Calculated properties

bare CoSi2(111), ending in a Si-Co-Si trilayer, surface Co atom (bonded to 7 Si, and to Se of the adsorbate; 0.4 Å below the adsorbate-free surface's top heavy atom) beside intact adsorbed H2Se, coverage 0.91 per nm² / r2SCAN ΔSCF on r2SCAN+rVV10 geometries (remark: its lab check passed, but had no case like this; at best metastable, as a reacted form is lower) / Co 2p3/2 relative binding energy (substrate line set to zero) -0.19 eV / ΔBE_initial(Co 2p3/2) vs. substrate peak -0.01 eV / relaxation contribution to the Co 2p3/2 chemical shift with respect to the substrate peak -0.18 eV
adsorbate-free Co (0001) facet, surface Co atom (bonded to 9 Co, and to Cl of the adsorbate; level with the adsorbate-free surface's top heavy atom; one of 2 alike) beside reacted ClF3 (split into Cl (on Co) and 3 × F (on Co)), 1.19 nm⁻² coverage / PBEsol ΔSCF on r2SCAN+rVV10 geometries (remark: its lab check passed, but had no case like this; other products may be lower; about the mean of a spin-split line) / Co 2p3/2 relative binding energy (substrate line set to zero) -0.26 eV